Simulation summary

* Co3Pt4Cu(110) surface [No. 123], 5.7 Å film: optB88-vdW (remark: doubtful: it includes the strain energy of another functional's geometry) surface energy 2.42 J/m²
* L12 Fe3Ga [Pm-3m]: HSE06 density of states within about 0.4 eV of the Fermi level 0.410 states/eV per atom, spin polarisation near the Fermi level -37.58 %, largest spin moment on one atom 2.825 μB; vs measured: Fe3Ga (Fm-3m): ordered moment 2.18 μB (for Fe, 298 K, site D)
* Sc5Si3 [No. 193], magnesium at the scandium position (15-fold site), 1 in 20: PBEsol density of states within about 0.4 eV of the Fermi level 0.680 states/eV per atom
* La2Ti2SiO9 [No. 12]: mBEEF (remark: doubtful: it includes the strain energy of another functional's geometry) formation energy -3.56 eV per atom
* ScFe2SiC [No. 63]: HSE06 volume 11.7 Å³ per atom
* Gd2S3-type Y2O3: LAK (remark: doubtful: it includes the strain energy of another functional's geometry) formation energy -3.81 eV per atom; vs measured: Y2O3 (Ia-3): formation enthalpy -1906.7 kJ/mol
* Ta5VCN5 [P3m1], neutral Ta vacancy (site 2 of 5), 48-atom cell: PBEsol+DMFT largest lasting moment of a d shell in the paramagnet 0.096 μB, largest instantaneous moment of a d shell 1.696 μB
* U2Ni12P7 [P-6]: PBEsol lattice constant a 8.964 Å, lattice constant c 3.628 Å
* SrTiF6 [No. 166]: HISS electron effective mass 4.88 electron masses
* La2CdHgSi2 [No. 5]: PET-MAD-S 1.6 (machine-learned potential) volume 24.9 Å³ per atom
* LiFeSn2O6(001) surface [No. 15], 11.0 Å film: PBEsol+DMFT (remark: not the ground state) computed band gap 2.60 eV
* CeH2P2O6 [No. 164], two-dimensional crystal, 1 layer: MACE-MPA-0+D3(BJ) (machine-learned potential) cleavage energy 0.33 J/m²
* CdGa4Bi4S(010) surface [No. 160], 8.9 Å film: r2SCAN electron affinity 3.77 eV
* Ag2CuInSe4 [No. 121]: HSE06 computed band gap 0.00 eV
* U3O8 [P-62m]: LDA+U largest spin moment on one atom 0.603 μB
* TiCuGeSi [P4/nmm], (101) surface, 10.0 Å film: r2SCAN computed band gap 0.00 eV
* Fe6Si [No. 166], ruthenium at the iron position (next to 8 Fe), 1 in 24: r2SCAN substitution energy 0.37 eV
* Nb3Mo3CN5 [P3m1]: r2SCAN lattice constant a 2.949 Å, lattice constant c 16.55 Å
* alpha-TeO2 [P41212], Mo substituting for Te, 25% Mo: PBEsol+SOC computed gap between filled and empty levels 0.000 eV
* FePtCu2 [No. 99]: HSE06 (remark: doubtful: it includes the strain energy of another functional's geometry) formation energy -0.14 eV per atom
* Zr4NiSn [P4/mcc], Cd substituting for Sn, 1 in 4: PBEsol density of states within about 0.4 eV of the Fermi level 1.246 states/eV per atom
* YFePdSi2 [No. 119], neutral palladium vacancy, 25-atom cell: HSE06 density of states within about 0.4 eV of the Fermi level 0.298 states/eV per atom
* ScCuAg4 [R3m]: PET-MAD-S 1.6 (machine-learned potential) bulk modulus 91 GPa
* Au12Ag3Ga [No. 123], neutral gold on the silver site (site 1 of 2), 32-atom cell: r2SCAN density of states within about 0.4 eV of the Fermi level 0.303 states/eV per atom
* TaWMo [I4mm]: r2SCAN+SOC volume 16.4 Å³ per atom
* Pt3TeS4Se [No. 146], two-dimensional crystal, 2 layers: r2SCAN+D3(BJ) cleavage energy 0.53 J/m²
* Cr2AgS4 [I41/amd]: r2SCAN density of states within about 0.4 eV of the Fermi level 0.382 states/eV per atom, spin polarisation near the Fermi level 61.42 %, largest spin moment on one atom 2.844 μB
* rutile SnO2 [P42/mnm], Pd substituting for Sn, 1 in 8: HSE06 computed widest gap near the Fermi level 2.807 eV, computed gap between filled and empty levels 2.807 eV; vs measured: SnO2 (P42/mnm): band gap 3.7 eV (n-type)
* La2AgAu3Sn4 [No. 115], neutral gold vacancy (5-fold site), 30-atom cell, from the pure elements: SevenNet-0 (machine-learned potential) formation energy 0.47 eV
* Cs2SnBr3ClI2 [No. 42]: HSE06 volume 40.9 Å³ per atom
* Nb2PdSi2 [No. 127]: PBEsol volume 14.9 Å³ per atom
* TaSn2 [P3212], Pb substituting for Sn, 1 in 18: HSE06 (remark: doubtful: it includes the strain energy of another functional's geometry) substitution energy 0.82 eV